Q: What does vdW-DF3-opt2 give for DyHO (R-3m)?
A: The D_calc is 7.92 g/cc and the decomposition energy ΔE_d (compound minus competing phases) is 11 meV/atom.

Q: What does r²SCAN+rVV10 give for BaBi2O6 (P-31m)?
A: The D_calc is 6.98 g/cc, the decomposition energy ΔE_d (compound minus competing phases) is 8 meV/atom and the cohesive energy is 4.26 eV/atom.

Q: What does r²SCAN+rVV10 give for Bi2Se (P-3m1)?
A: The D_calc is 8.65 g/cc, the decomposition energy ΔE_d (compound minus competing phases) is 7 meV/atom, the cohesive energy is 2.81 eV/atom and the N(E_F) is 0.05 per eV per atom.

Q: What does r²SCAN+rVV10 give for Y4Cd3In (R-3m)?
A: The D_calc is 6.50 g/cc, the decomposition energy ΔE_d (compound minus competing phases) is 0 meV/atom, the cohesive energy is 3.47 eV/atom and the N(E_F) is 0.85 per eV per atom.

Q: What does DFT-r2SCAN give for Zr3Sn (I-4)?
A: The D_calc is 6.93 g/cc, the decomposition energy ΔE_d (compound minus competing phases) is 45 meV/atom, the cohesive energy is 5.46 eV/atom and the N(E_F) is 1.12 per eV per atom.

Task: estimate the vdW-DF3-opt2 result for CsSbCl4 (P2/c).
Answer: D_calc 3.31 g/cc and decomposition energy ΔE_d (compound minus competing phases) 45 meV/atom

Task: estimate the DFT-r2SCAN result for LiCrTi2N4 (Imma).
Answer: D_calc 4.81 g/cc, decomposition energy ΔE_d (compound minus competing phases) 39 meV/atom, cohesive energy 5.59 eV/atom and N(E_F) 0.04 per eV per atom

Task: estimate the DFT-r2SCAN result for Nb3Mo (Pm-3n).
Answer: D_calc 8.79 g/cc, decomposition energy ΔE_d (compound minus competing phases) 137 meV/atom, cohesive energy 6.17 eV/atom and N(E_F) 1.28 per eV per atom

Q: What does r²SCAN+U give for Lu24Cu7MnO48 (P-1)?
A: The D_calc is 9.28 g/cc and the decomposition energy ΔE_d (compound minus competing phases) is 44 meV/atom.

Task: estimate the DFT-r2SCAN result for Y2Co3Ga9 (Cmcm).
Answer: D_calc 7.56 g/cc, decomposition energy ΔE_d (compound minus competing phases) -5 meV/atom, cohesive energy 3.88 eV/atom and N(E_F) 0.35 per eV per atom

Q: What does DFT-r2SCAN give for LaPd2In (P63/mmc)?
A: The D_calc is 8.76 g/cc, the decomposition energy ΔE_d (compound minus competing phases) is -9 meV/atom, the cohesive energy is 4.48 eV/atom and the N(E_F) is 0.49 per eV per atom.

Q: What does r²SCAN+rVV10 give for Mg3SeS2 (Cc)?
A: The D_calc is 2.54 g/cc, the decomposition energy ΔE_d (compound minus competing phases) is 48 meV/atom and the cohesive energy is 3.95 eV/atom.

Task: estimate the DFT (LDA) result for Hg8Bi (P-1).
Answer: D_calc 13.86 g/cc, decomposition energy ΔE_d (compound minus competing phases) 13 meV/atom and N(E_F) 0.32 per eV per atom

Q: What does r²SCAN+U give for In11TiMo12O48 (P1)?
A: The D_calc is 6.22 g/cc and the decomposition energy ΔE_d (compound minus competing phases) is 16 meV/atom.

Q: What does DFT-r2SCAN give for Sc4Pd2In5 (Pbam)?
A: The D_calc is 6.89 g/cc, the decomposition energy ΔE_d (compound minus competing phases) is 54 meV/atom, the cohesive energy is 3.94 eV/atom and the N(E_F) is 0.56 per eV per atom.

Q: What does r²SCAN+rVV10 give for InSbS3 (Cmc21)?
A: The D_calc is 4.65 g/cc, the decomposition energy ΔE_d (compound minus competing phases) is 68 meV/atom and the cohesive energy is 3.40 eV/atom.